Calculated properties

Calculations on a (100) film of Rb3NiO2 (about 9 Å thick, with Na for the outermost Rb) with HISS yield a largest spin moment on one atom of 0.968 μB.